With r2SCAN, we obtain for largely disordered Tl3Nb on amorphous Al2O3 (remark: a learned potential made the glass) a vacuum work function of the separated metal slab of 3.659 eV and an unrelaxed W_sep of 0.656 J m⁻².
With r2SCAN, we obtain for ReRu on an amorphous HfSiO4 substrate (remark: a learned potential made the glass) a vacuum work function of the separated metal slab of 4.418 eV and an unrelaxed W_sep of 1.341 J m⁻².
With r2SCAN, we obtain for crystalline Ni3Ti on an amorphous ZrO2 substrate, with 7 O/nm² at the interface (remark: a learned potential made the glass) a vacuum work function of the separated metal slab of 4.764 eV and an unrelaxed W_sep of 4.112 J m⁻².
Calculations on In on an amorphous HfO2 substrate with r2SCAN (remark: a learned potential made the glass) yield a vacuum work function of the separated metal slab of 3.902 eV and an unrelaxed W_sep of 0.403 J m⁻².
Calculations on Cr3Mo on an amorphous ZrO2 substrate with r2SCAN (remark: a learned potential made the glass) yield a vacuum work function of the separated metal slab of 4.068 eV and an unrelaxed W_sep of 3.139 J m⁻².
With r2SCAN, we obtain for Zr3Ni on an amorphous Al2O3 substrate (remark: a learned potential made the glass) a vacuum work function of the separated metal slab of 3.398 eV and an unrelaxed W_sep of 3.572 J m⁻².
Calculations on Ga3Ru on an amorphous Al2O3 substrate with r2SCAN (remark: a learned potential made the glass) yield a vacuum work function of the separated metal slab of 4.193 eV and an unrelaxed W_sep of 0.757 J m⁻².
Calculations on crystalline Ti on an amorphous HfO2 substrate with r2SCAN (remark: a learned potential made the glass) yield a vacuum work function of the separated metal slab of 3.967 eV and an unrelaxed W_sep of 4.611 J m⁻².
Calculations on crystalline Ti3Mo on an amorphous Al2O3 substrate with r2SCAN (remark: a learned potential made the glass) yield a vacuum work function of the separated metal slab of 4.141 eV and an unrelaxed W_sep of 4.071 J m⁻².
With r2SCAN, we obtain for BiTi on an amorphous HfO2 substrate (remark: a learned potential made the glass) a vacuum work function of the separated metal slab of 3.786 eV and an unrelaxed W_sep of 1.134 J m⁻².
Calculations on Re on an amorphous ZrO2 substrate with r2SCAN (remark: a learned potential made the glass) yield a vacuum work function of the separated metal slab of 4.546 eV and an unrelaxed W_sep of 3.048 J m⁻².
Calculations on Lu3W on an amorphous ZrO2 substrate with r2SCAN (remark: a learned potential made the glass) yield a vacuum work function of the separated metal slab of 3.174 eV and an unrelaxed W_sep of 4.445 J m⁻².
With r2SCAN, we obtain for crystalline TiW on an amorphous HfO2 substrate, with 2 O/nm² at the interface (remark: a learned potential made the glass) a vacuum work function of the separated metal slab of 3.753 eV and an unrelaxed W_sep of 3.255 J m⁻².
With r2SCAN, we obtain for Ir3Pb on amorphous ZrO2 (remark: a learned potential made the glass) a vacuum work function of the separated metal slab of 4.073 eV and an unrelaxed W_sep of 0.400 J m⁻².
Calculations on crystalline Cr3Ir on amorphous Al2O3 with 7 O/nm² between them with r2SCAN (remark: a learned potential made the glass) yield a vacuum work function of the separated metal slab of 5.320 eV and an unrelaxed W_sep of 1.255 J m⁻².
With r2SCAN, we obtain for largely disordered LaRe on an amorphous HfO2 substrate, with 7 O/nm² at the interface (remark: a learned potential made the glass) a vacuum work function of the separated metal slab of 2.692 eV.
With r2SCAN, we obtain for crystalline HfTiN2 on an amorphous HfO2 substrate (remark: a learned potential made the glass) a vacuum work function of the separated metal slab of 2.597 eV and an unrelaxed W_sep of 2.635 J m⁻².
With r2SCAN, we obtain for crystalline Pd on an amorphous ZrO2 substrate, with 7 O/nm² at the interface (remark: a learned potential made the glass) a vacuum work function of the separated metal slab of 5.992 eV and an unrelaxed W_sep of 1.988 J m⁻².
With r2SCAN, we obtain for Nb3W on an amorphous Al2O3 substrate (remark: a learned potential made the glass) a vacuum work function of the separated metal slab of 3.745 eV and an unrelaxed W_sep of 3.009 J m⁻².
Calculations on NiSc on an amorphous HfO2 substrate with r2SCAN (remark: a learned potential made the glass) yield a vacuum work function of the separated metal slab of 3.106 eV and an unrelaxed W_sep of 3.586 J m⁻².
Calculations on Sn3Tc on an amorphous Al2O3 substrate with r2SCAN (remark: a learned potential made the glass) yield a vacuum work function of the separated metal slab of 4.272 eV and an unrelaxed W_sep of 0.396 J m⁻².
With r2SCAN, we obtain for crystalline Zr3Lu on an amorphous ZrO2 substrate, with 4.5 O/nm² at the interface (remark: a learned potential made the glass) a vacuum work function of the separated metal slab of 3.400 eV and an unrelaxed W_sep of 3.787 J m⁻².
With r2SCAN, we obtain for largely disordered Zr3Ir on an amorphous Al2O3 substrate, with 7 O/nm² at the interface (remark: a learned potential made the glass) a vacuum work function of the separated metal slab of 3.888 eV.
With r2SCAN, we obtain for crystalline PdRe on amorphous ZrO2 (remark: a learned potential made the glass) a vacuum work function of the separated metal slab of 4.975 eV and an unrelaxed W_sep of 2.123 J m⁻².